Computed values

DFT (PBEsol) predicts that the (110) HfZrBi surface in I4mm (13.2 Å thick) has a work function of 3.87 eV.

optPBE-vdW predicts that the (100) SnTe5 surface in P2/m (21.9 Å thick) has a work function of 5.31 eV.

TM predicts that the (100) CaNiCN surface in P4/nmm (10.3 Å thick) has a work function of 3.05 eV.

DFT (PBEsol) gives the (100) surface of HoAu2Si2 in I4/mmm (4.2 Å film) a work function of 4.42 eV.

DFT (PBEsol) predicts that the (001) Ta2MoGe2Si4 surface in C2 (19.8 Å thick) has a work function of 4.19 eV.

In experiments on Pt (Fm-3m), the work function is 5.32 eV (Richardson plot, thermionic emission). HSE06 hybrid DFT predicts that the (0001) surface plane of platinum (Pt) in P6_3/mmc (11.5 Å thick) has a work function of 5.88 eV.

r2SCAN meta-GGA predicts that the (100) surface of ScPd6Ga2 in C2/m (7.6 Å film) has a work function of 4.76 eV.

r2SCAN meta-GGA gives a (10-10) surface slab of YZn2Ga (≈7-Å-thick layer with the outermost Y substituted by Gd, indices in the ordered crystal's lattice basis) a work function of 3.04 eV.